Calculated properties

Formula  Symmetry  System  Method  Result
TaO(PO4)  P4/n  at 300 K  r2SCAN  median mean free path Λ of thermal energy carriers 32 nm; median speed of heat-carrying phonons 3.1 km s⁻¹; median τ of heat-carrying phonons 11 ps
Ba3Hf2TiO9  P-3m1, No. 164  evaluated at temperature T = 300 K  r2SCAN  median mean free path Λ of thermal energy carriers 15 nm; median speed of heat-carrying phonons 2.7 km s⁻¹; median τ of heat-carrying phonons 6.9 ps
Ga2P3O9F3  P6_3/m, No. 176  -  r2SCAN  highest polar LO phonon frequency 1322 cm⁻¹
Y3Ni6Al2  Im-3m, No. 229  -  r2SCAN  electron–phonon mass-enhancement parameter λ 0.29; Σλ_ν/λ for the three lowest phonon branches (ν = 1–3) 7 %; superconducting critical temperature Tc 0.00 K; superconducting critical temperature Tc (anisotropic calculation) 0.00 K; electronic heat capacity coefficient renormalised by electron-phonon coupling 17 mJ/(K² mol of formula units); DOS at EF summed over both spin channels 0.51 per eV per atom
MoO(PO4)  P4/n, No. 85  -  r2SCAN+U+rVV10  rms vibrational amplitude of molybdenum along a single axis at T = 298 K 0.063 angstrom; rms vibrational amplitude of phosphorus along a single axis at T = 298 K 0.065 angstrom; rms vibrational amplitude of oxygen along a single axis at T = 298 K 0.088 angstrom
CuPt-ordered Ga2AsP  R3m, No. 160  -  r2SCAN  rms displacement of Ga along c at 298 K 0.087 angstrom; u_rms of Ga perpendicular to c at 298 K 0.087 angstrom; rms displacement of As along c at 298 K 0.080 angstrom; u_rms of As perpendicular to c at 298 K 0.082 angstrom; rms displacement of P along c at 298 K 0.081 angstrom; u_rms of P perpendicular to c at 298 K 0.080 angstrom
Hf3ZrO8  I-42m, No. 121  -  r2SCAN  dE_g/dT due to thermal expansion at 300 K -0.03 meV/K; implicit (lattice dilation) part of the zero-point bandgap correction -11 meV; band gap shift at 300 K due to zero-point and thermal lattice expansion -16 meV
CdInSbS  R3m, No. 160  evaluated at temperature T = 600 K  r2SCAN+rVV10  frequency below which phonons contribute 50% of κL in 100 nm grains 37 cm⁻¹; frequency below which phonons contribute 90% of κL in 100 nm grains 77 cm⁻¹